We ran r²SCAN+rVV10 on Sr-doped anatase TiO2 with 1 Sr substituting for Ti and 1 oxygen vacancy per 12 formula units (lowest-energy config. found, stress σ = 0, s.g. P1) (remark: not checked against measurements; the anatase cell is partly reconstructed) and found that its share of O in the valence band edge is 0.93, its share of Ti in the valence band edge is 0.06, its share of Ti in the conduction band edge is 0.95 and its share of O in the conduction band edge is 0.05.
We ran r²SCAN+rVV10 on rutile-phase TiO2 doped substitutionally with 1 Be in place of Ti and interstitially with 2 H per 8 formula units (lowest-energy config. found, stress σ = 0, s.g. P1) (remark: not checked against measurements; the rutile cell is partly reconstructed) and found that its share of O in the valence band edge is 0.97, its share of Ti in the conduction band edge is 0.92 and its share of O in the conduction band edge is 0.08.